Simulation summary

DFT (PBEsol) run on BaYB12 [Fm-3m], neutral Y vacancy, 56-atom cell, from the pure elements finished: ΔEf = 4.29 eV
MACE-MPA-0 (machine-learned potential) run on Pd3PtFe4 [Pmma, no. 51], neutral vacancy on the Pd sublattice (V_Pd) (site 3 of 3), 32-atom host supercell, chemical potentials taken from the elemental phases finished: ΔEf = 1.75 eV
PBEsol+D3(BJ) run on α′-aluminum hydride, neutral vacancy on the H sublattice (V_H) (site 4 of 4), 72-site supercell, μ_Al at the Al-rich limit (remark: doubtful: it includes the strain energy of another functional's geometry) finished: ΔEf = 1.36 eV
BEEF-vdW run on Zn2Cd2SeTe3 [Pm, no. 6], neutral interstitial O atom (O_i), 32-atom host supercell, chemical potentials taken from the elemental phases (remark: doubtful: it includes the strain energy of another functional's geometry) finished: ΔEf = -0.24 eV
DFT (r2SCAN) run on Cd2YbSb2 [P-3m1, no. 164], neutral interstitial C atom (C_i), 30-atom host supercell, chemical potentials taken from the elemental phases finished: ΔEf = 6.76 eV
hybrid DFT (HSE06) run on K2FeO6I [Fm-3m], neutral Fe vacancy, 40-atom cell, from the pure elements (remark: not the ground state; doubtful: it includes the strain energy of another functional's geometry) finished: ΔEf = 8.71 eV
hybrid DFT (HSE06) run on InB4Sb5 [Cm], neutral Sb vacancy (next to 2 B), 30-atom cell, from the pure elements (remark: doubtful: it includes the strain energy of another functional's geometry) finished: ΔEf = 0.63 eV
r2SCAN+D3(BJ)-ATM run on InAg2Au2 [R3m, no. 160], neutral vacancy on the Au sublattice (V_Au) (next to 9 Au and 3 In), 35-atom host supercell, chemical potentials taken from the elemental phases finished: ΔEf = 0.35 eV
PET-OMat-S (machine-learned potential) run on FeScRbCl6 [P312, no. 149], neutral Rb self-interstitial (Rb_i), 27-atom host supercell, chemical potentials taken from the elemental phases finished: ΔEf = -1.38 eV
PET-OMat-S (machine-learned potential) run on ZnPt8Sr3 [Cm, no. 8], neutral vacancy on the Pt sublattice (V_Pt) (site 2 of 4), 36-atom host supercell, chemical potentials taken from the elemental phases finished: ΔEf = 1.90 eV
optB88-vdW run on Sc7YN8 [Fm-3m, no. 225], neutral antisite Y on the Sc sublattice (Y_Sc) (site 2 of 2), 32-atom host supercell, chemical potentials taken from the elemental phases (remark: doubtful: it includes the strain energy of another functional's geometry) finished: ΔEf = 1.21 eV
MACE-MPA-0 (machine-learned potential) run on AgAu2PdBa6 [R3, no. 146], neutral vacancy on the Au sublattice (V_Au) (next to 6 Ba and 1 Pd), 30-atom host supercell, chemical potentials taken from the elemental phases finished: ΔEf = 1.39 eV
PET-OMat-S (machine-learned potential) run on Pd2CaP2 [P2/m, no. 10], neutral interstitial B atom (B_i), 30-atom host supercell, chemical potentials taken from the elemental phases finished: ΔEf = 2.36 eV
DFT (r2SCAN) run on GaTiF5 [C2/c, no. 15], neutral vacancy on the F sublattice (V_F) (site 3 of 3), 28-atom host supercell, chemical potentials taken from the elemental phases (remark: doubtful: it includes the strain energy of another functional's geometry) finished: ΔEf = 4.07 eV
r2SCAN-L run on NbSc3O [Pm-3m, no. 221], neutral antisite Nb on the Sc sublattice (Nb_Sc), 40-atom host supercell, chemical potentials taken from the elemental phases (remark: doubtful: it includes the strain energy of another functional's geometry) finished: ΔEf = 0.24 eV
PET-OMAD-S (machine-learned potential) run on InGaAsSb [Pmn21], neutral As vacancy, 32-atom cell, from the pure elements finished: ΔEf = 2.34 eV